First-principles data

- dissociative electron attachment to gas-phase GeHFCl yielding GeHCl⁻ + F: r2SCAN-D4//ωB97X-D3(BJ) (remark: not checked against measurements) thermodynamic threshold energy at 0 K 2.59 eV
- Ca/Hf co-doped zinc-blende AlN (25% Ca and 25% Hf, as fractions of cation sites), relaxed lattice parameters and positions (zero stress), one Al24Ca12Hf12N48 SQS, no configurational averaging: HSE06 on r2SCAN+rVV10 geometries (remark: not checked against measurements) VBM relative to wurtzite, aligned at the anions -0.05 eV, CBM offset from the wurtzite phase with alignment at the anions -0.40 eV
- LaRh2B2C (space group #139), cell and coordinates from the r²SCAN meta-GGA: r2SCAN + Boltzmann transport with a constant mean free path (remark: this method missed its lab check) 295 K ordinary Hall coeff. (low field, B along a, − for electrons, + for holes) 1.71 ×10⁻¹⁰ m³/C, ordinary Hall coefficient R_0 in the low-field limit (T = 295 K, H ∥ c, negative for electrons) 2.39 ×10⁻¹⁰ m³/C, direction-averaged ordinary low-field Hall coefficient R_H at 295 K (negative for electrons) 1.93 ×10⁻¹⁰ m³/C
- intermetallic ZrPtGa (space group #189), cell and coordinates from the r²SCAN meta-GGA: LAK + Boltzmann transport with a constant mean free path (remark: the same calculation in r2SCAN missed its lab check; so anisotropic that a polycrystal's value can lie far from the mean; numerically unsure, as it hardly conducts in one direction) 295 K ordinary Hall coeff. (low field, B along a, − for electrons, + for holes) 0.141 ×10⁻¹⁰ m³/C, ordinary Hall coefficient R_0 in the low-field limit (T = 295 K, H ∥ c, negative for electrons) -21.5 ×10⁻¹⁰ m³/C, direction-averaged ordinary low-field Hall coefficient R_H at 295 K (negative for electrons) -7.08 ×10⁻¹⁰ m³/C
- amorphous Si3N4 with 4.3 NH2 and 4.3 NH per nm², reaction [C2H3O2]* + HfCpCl3 → Cl* + [C2H3O2]Hf(C5H5)Cl2 (HfCpCl3 = trichloro(cyclopentadienyl)hafnium) at a full inhibitor layer of acetic acid (bound by AcOH + NH2* → C2H3O2* + NH3; 4.3 per nm²), 1.16 nm² cell, gas at 10 Pa: transition-state theory on optB88-vdW//r2SCAN+rVV10 (remark: not checked against measurements; from a constrained structure, not a true saddle; its edge-sharing tetrahedra may be unusually reactive; one patch of a glass that a learned potential made; the slab has a lower form; the true top may be higher; with estimated vibrations) common logarithm of the net per-site reaction rate in s⁻¹ at 150 °C, competition from other reactions ignored -6.8, common logarithm of the net per-site reaction rate in s⁻¹ at 250 °C, competition from other reactions ignored -6.2, common logarithm of the net per-site reaction rate in s⁻¹ at 350 °C, competition from other reactions ignored -5.8
- Ag (space group #225), free-standing (111) nanofilm (thickness 3.08 nm), 13 ML, T = 300 K, I ∥ [10-1]: RPBE on rescaled r2SCAN geometries (remark: not checked against measurements) ballistic conductance per unit width 34.7 G₀/nm, G_ballistic/A 0.852 ×10¹⁵ S/m², ballistic conductance per unit area normalised by its bulk value 0.983, ratio of electrical conductivity to that of the bulk for a common constant relaxation time 0.954
- wurtzite GaN (space group #186), vacant nitrogen site, charge +2, spin 1/2, about C3v symmetry, nucleus: Ga with 4 N at 1.93 to 2.00 Å, 5.3 Å from the atom with the most spin, mean of 3 alike: HSE06 (remark: this charge is never the stable one) ⁶⁹Ga quadrupole coupling constant 17.3 MHz, quadrupolar asymmetry parameter η_Q 0.39, ∫(ρ↑ − ρ↓) dV over the atom's Voronoi cell 0.003 electrons, PAW-sphere s spin population of the atom 0.001 electrons, p-orbital spin population in the atom's PAW sphere 0.001 electrons, N_d↑ − N_d↓ in the atom's PAW sphere 0.001 electrons
- K + As system (two neutral atoms in free space), lowest electronic state obtained, classical binary collision, repulsive part of the potential only, energy in the centre-of-mass frame: scalar-relativistic MP2 (remark: not checked against measurements) transport cross-section σ_tr at E = 100 eV 3.90 Å², transport cross-section σ_tr at E = 300 eV 2.28 Å², transport cross-section σ_tr at E = 1000 eV 1.11 Å²
- wurtzite AlN containing 12.5 at.% scandium relative to total cations, zero pressure, single Al42Sc6N48 SQS realization, uniform (no nucleation or domain walls) switching through the layered hexagonal structure: r2SCAN+rVV10 P_s along c (ΔP/2) 126.8 μC/cm2, mean anion–cation relative displacement 1.145 angstrom, path-averaged effective charge of an anion -2.98 e
- the gas-phase dissociative ionization e⁻ + SiMe2(nBu) → SiMe2 + nBu⁺ (rearranged) + 2 e⁻: B2GP-PLYP-D3(BJ)//ωB97X-D3(BJ) (remark: not checked against measurements) thermodynamic threshold energy at 0 K 9.61 eV
- HfO2 (hafnium oxide) (space group #14), baddeleyite cell with a < b < c and monoclinic angle 100°, strained equibiaxially in tension in (001), out-of-plane dimension free to relax: r2SCAN biaxial modulus in the linear elastic regime 448 GPa
- the C54 TiSi2(001) / C11b WSi2(110) junction, listed from the bottom up, strained by up to 2.7%, close-packed rows parallel, with a the shortest axis and c the longest: r2SCAN (remark: an idealized interface) interlayer spacing (between the lower TiSi2 and the upper WSi2) 2.17 Å, shortest Si-Si distance (between the lower TiSi2 and the upper WSi2) 2.53 Å, min. interfacial d(Si-W) (bottom TiSi2 to top WSi2) 2.58 angstrom, min. interfacial d(Ti-Si) (bottom TiSi2 to top WSi2) 2.54 angstrom, min. interfacial d(Ti-W) (bottom TiSi2 to top WSi2) 3.15 angstrom
- solid InF3 (space group R-3c), etch reaction InF3(s) + 2 Hhfac(g) → InF(hfac)2(g) + 2 HF(g): r2SCAN+rVV10 overall reaction energy per removed atom 2.31 eV
- gas-phase dissociative ionization e⁻ + MeCH=NH → CH2CHNH⁺ (rearranged) + H + 2 e⁻, parent molecule: ethanimine: r2SCAN-D4//ωB97X-D3(BJ) thermodynamic threshold energy at 0 K 12.03 eV
- an extra Al atom in amorphous InGaZnO4, charge +3, mean over cells: DD-PBE0 on r2SCAN geometries (remark: not checked against measurements; a learned potential made the glass; a lower path may be missing) migration energy barrier to a distance of 10 Å, referenced to the lowest site 3.37 eV
- bond cleavage in CH2NH2* yielding CH2* and NH2* on a hexagonal MoSi2(10-11) surface terminated by Si atoms: harmonic transition-state theory on r2SCAN+rVV10//rev-vdW-DF2 (remark: the same calculation in rev-vdW-DF2 missed its lab check on barriers; the surface itself rearranges) decadic logarithm of the forward rate coefficient in s⁻¹ at 200 °C 1.1, decadic logarithm of the forward rate coefficient in s⁻¹ at 300 °C 3.4, decadic logarithm of the forward rate coefficient in s⁻¹ at 400 °C 5.0
- non-crystalline SiBCN with 8 atom % H (represented by Si28B24N54C8H10), reaction Si-C + H2O → Si-OH + H-C of one molecule with one Si-C bond, attack at the Si of one SiN2C2 unit, 1.81 Å bond taken as typical, leaving C attached to 2 B and 2 Si at 81°, 104° and 132° to this bond: transition-state theory on r2SCAN+rVV10 (remark: not checked against measurements; the glass is a bond-switching model; other bonds change too; this glass's gap and easiest reactions may be those of defects; the attacked bond doesn't fully break; no tunnelling or back reaction) lg k at 400 °C (rate constant k in s⁻¹, reactant molecule already beside the bond) -10.7, log₁₀ of the pseudo-first-order rate constant per bond in s⁻¹, in equilibrium with gas at 1 bar and 400 °C -12.5, lg k at 900 °C (rate constant k in s⁻¹, reactant molecule already beside the bond) -1.2, log₁₀ of the pseudo-first-order rate constant per bond in s⁻¹, in equilibrium with gas at 1 bar and 900 °C -4.9
- Hf0.5Zr0.5O2:Ge (Pca2₁, Ge on 6.25% of cation sites), epitaxial constraint: polar phase (111), biaxial strain +1%, orientation of lowest energy for this phase, 1 SQS, Hf15Zr15Ge2O64: r2SCAN+rVV10 average Bader charge of Ge 2.52 e, average Bader charge of Hf 2.73 e, average Bader charge of Zr 2.69 e, average Bader charge of O -1.35 e
- reaction Ru(EtCp)(dmpd)* → Ru(cyclo[C(CHCH3)CHCHCHCH])(dmpd)* + H* on Ru(0001) precovered with 7.5 O per nm², 1.59 nm² cell, dmpd: 2,4-dimethylpentadienyl: optB88-vdW//rev-vdW-DF2 (remark: the same calculation in rev-vdW-DF2 missed its lab check on clean surfaces' barriers; the barrier may be too high, as the path starts above the reactants' lowest state; any barrier to entering the layer is left out) transition-state energy referenced to the vapor-phase reactant -0.72 eV
- m-ZrO2, calcium interstitial, in the lowest-energy configuration along its migration path: HSE06 (remark: a rival form or path lies close; not checked against measurements) lowest principal value of the force dipole tensor at defect charge q = +2, Fermi level at the top of the valence band (positive when it dilates the crystal) 10.1 eV, intermediate principal component of the defect elastic dipole in charge state +2, Fermi energy at the valence-band maximum, positive for a defect that expands the host 22.7 eV, largest principal value of the elastic dipole tensor in charge state +2 with the Fermi level at the VBM (positive for lattice expansion) 24.9 eV
- CoCl2* + SiH3* → CoCl* + SiH3Cl* step on the (100) surface of CoSi with mixed Co/Si termination: rev-vdW-DF2 (remark: this method missed its lab check) barrier height from the separately adsorbed reactants 0.93 eV
- gaseous MoOBr2⁺, doublet, cation of: dibromooxomolybdenum: ωB97X-D3(BJ) R_Mo–O 1.618 angstrom, molybdenum–bromine distance (centre to ligand) 2.305 angstrom, angle between two Mo–Br bonds 113 deg, Br–Mo–O angle 111 deg
- the gas-phase reaction NiBr2 + H2 → NiHBr + HBr: PBE0-D3(BJ) (remark: not checked against measurements) molar enthalpy of reaction, Δ_rH_m, at 298 K 149.0 kJ/mol, entropy of reaction at 298 K and 1 bar 43 J/(mol K)
- GaMe3 adsorbed on hydroxylated wurtzite ZnO(10-10), with 3.0 terminal OH, 3.0 bridging OH and 3.0 H2O per nm², associative (non-dissociative) adsorption at 0.75 nm⁻²: ωB97M-V//r2SCAN+rVV10 (remark: not checked against measurements; a bond of the surface opens) adsorption energy E_ads (negative = exothermic) -1.02 eV